compound  case  theory  remark  initial-state oxygen 1s core-electron binding energy minus its mean value in the film without defects [eV]  initial-state O 1s core-level binding energy shift relative to the same atom in the defect-free structure [eV]
amorphous In-Ga oxide (In:Ga = 3:1)  O atom (bonded to 4 In; 2.55 Å from the defect) at interstitial H (charge -1; as a hydroxyl; nearest metals In at 2.6 Å, Ga at 2.6 Å, In at 2.8 Å, In at 2.8 Å and In at 3.1 Å)  r2SCAN meta-GGA  not checked against measurements; a learned potential made the glass; it may ionize in a larger cell; metals trap two of the electrons, and in HSE06 such forms are almost never as stable as charge +1; includes a lasting rearrangement of the glass; without the cell's charged background, about 0.2 eV higher per unit of positive charge; with the core hole its sign may differ  -0.45  0.21
amorphous In-Ga-Zn oxide (In:Ga:Zn = 3:1:1)  O atom (neighbours Ga at 1.82 Å (which has 5 O), Zn at 1.93 Å (4 O), In at 2.11 Å (5 O); 2.78 Å from the defect) at an O vacancy (charge +2; the missing O was bonded to 2 In and 1 Zn; nearest metals In at 2.6 Å, In at 2.6 Å, Zn at 2.9 Å, Ga at 3.1 Å and In at 3.5 Å)  r2SCAN meta-GGA  not checked against measurements; a learned potential made the glass; includes a lasting rearrangement of the glass; without the cell's charged background, about 0.2 eV higher per unit of positive charge; with the core hole its sign may differ  -0.43  -0.74
non-crystalline In₂O₃  O atom (bonded to 4 In; 3.20 Å from the defect) at an O vacancy holding two H (charge +2; as one H on metal and a hydroxyl; the missing O was bonded to 4 In; nearest metals In at 2.0 Å, In at 2.1 Å, In at 2.7 Å, In at 2.8 Å and In at 3.8 Å)  r2SCAN meta-GGA  not checked against measurements; a learned potential made the glass; without the cell's charged background, about 0.2 eV higher per unit of positive charge; with the core hole its sign may differ  0.92  0.38
melt-quenched amorphous InGaZnO₄ (quench rate 270 K/ps)  O atom (bonded to 3 In and 1 Zn; 3.37 Å from the defect) at an O vacancy holding two H (charge 0; as two H on metals; the missing O was bonded to 2 In and 2 Zn; nearest metals Zn at 1.8 Å, Zn at 2.0 Å, In at 2.2 Å, Ga at 3.4 Å and Ga at 3.5 Å)  r2SCAN meta-GGA  not checked against measurements; a learned potential made the glass; includes a lasting rearrangement of the glass; with the core hole its sign may differ  0.12  -0.53
amorphous oxide with a metal composition of In:Ga:Zn = 4:2:3  O atom (of a hydroxyl; neighbours Zn at 1.98 Å (which has 5 O), In at 2.23 Å (5 O), In at 2.38 Å (6 O); H at 0.973 Å; 0.97 Å from the defect) at interstitial H (charge -1; as a hydroxyl; nearest metals Zn at 2.4 Å, In at 2.6 Å, In at 2.6 Å, In at 3.0 Å and In at 3.0 Å)  r2SCAN meta-GGA  not checked against measurements; a learned potential made the glass; it may ionize in a larger cell; metals trap two of the electrons, and in HSE06 such forms are almost never as stable as charge +1; includes a lasting rearrangement of the glass; without the cell's charged background, about 0.2 eV higher per unit of positive charge; with the core hole its sign may differ  0.62  0.42
non-crystalline Ga₂O₃  O atom (bonded to 3 Ga; 3.98 Å from the defect) at an O vacancy (charge +2; the missing O was bonded to 3 Ga; nearest metals Ga at 2.2 Å, Ga at 2.3 Å, Ga at 2.7 Å, Ga at 3.3 Å and Ga at 3.8 Å)  r2SCAN meta-GGA  not checked against measurements; a learned potential made the glass; without the cell's charged background, about 0.2 eV higher per unit of positive charge; with the core hole its sign may differ  -0.22  0.14
amorphous indium-zinc oxide (1:2 In:Zn)  O atom (bonded to 2 In and 1 Zn; to 3 In and 1 Zn without the defect; 2.12 Å from the defect) at an O vacancy (charge +2; the missing O was bonded to 3 In and 2 Zn; nearest metals Zn at 2.2 Å, In at 2.4 Å, In at 2.4 Å, Zn at 2.4 Å and In at 2.6 Å)  r2SCAN meta-GGA  not checked against measurements; a learned potential made the glass; without the cell's charged background, about 0.2 eV higher per unit of positive charge; with the core hole its sign may differ  0.33  0.41
amorphous indium-zinc oxide (1:3 In:Zn)  O atom (bonded to 1 In and 3 Zn; 3.22 Å from the defect) at an O vacancy holding two H (charge 0; as two H on metals; the missing O was bonded to 1 In and 3 Zn; nearest metals Zn at 1.9 Å, Zn at 2.1 Å, Zn at 2.2 Å, In at 2.3 Å and Zn at 3.0 Å)  r2SCAN meta-GGA  not checked against measurements; a learned potential made the glass; with the core hole its sign may differ  0.26  0.18